First-principles data

Formula & Space group & Functional & Shear elastic modulus [GPa] & Tensile modulus [GPa] \\
\hline
Y2MgMoO6 & P21/c & r²SCAN & 77 & 201 \\
Mn4CN & P-6m2, hexagonal & r²SCAN & 84 & 198 \\